Simulation summary

rev-vdW-DF2 gives the loss of one H atom from adsorbed CH3C(C)CHC(C)CH2 to the Ru(0001) surface, leaving CH3C(C)CHC(C)CH* and H* a r(C···H) of the scissile bond in the transition structure of 1.68 Å, a modulus of the imaginary harmonic frequency of the transition structure on a rigid slab of 842 1/cm, a q_Bader(ads) at the TS of -1.27 e and a ZPE correction to E_a,fwd of -0.18 eV. rev-vdW-DF2 predicts that the reaction Ir(MeCp)(chd)* → Ir(cyclo[CH2CHCHCHCHCH])(MeCp)* + H* on Ir(111) precovered with 1.2 (MeCp) per nm² (1.61 nm² cell, chd: 1,3-cyclohexadiene) has a r(C···H) of the scissile bond in the transition structure of 1.54 Å, a modulus of the imaginary harmonic frequency of the transition structure on a rigid slab of 794 1/cm, a q_Bader(ads) at the TS of 0.07 e and a ZPE correction to E_a,fwd of -0.15 eV. rev-vdW-DF2 predicts that H abstraction from Rh(acac)3* by the Rh(111) surface to form Rh(CH3C(O)CHC(CH2)O)(acac)2* and H* (acac: acetylacetonate) has a r(C···H) of the scissile bond in the transition structure of 1.39 Å, a modulus of the imaginary harmonic frequency of the transition structure on a rigid slab of 681 1/cm, a q_Bader(ads) at the TS of -0.64 e and a ZPE correction to E_a,fwd of -0.14 eV. rev-vdW-DF2 predicts that the reaction Mo(EtCp)2* + O* → Mo(cyclo[C(CHCH3)CHCHCHCH])(EtCp)* + OH* on Mo(110) (remark: the barrier may be too low, as DFT didn't follow the whole path) has a r(C···H) of the scissile bond in the transition structure of 1.88 Å, a d(H–O) at the transition state for the incipient bond of 1.03 Å, a modulus of the imaginary harmonic frequency of the transition structure on a rigid slab of 35 1/cm, a q_Bader(ads) at the TS of -1.97 e and a ZPE correction to E_a,fwd of -0.07 eV.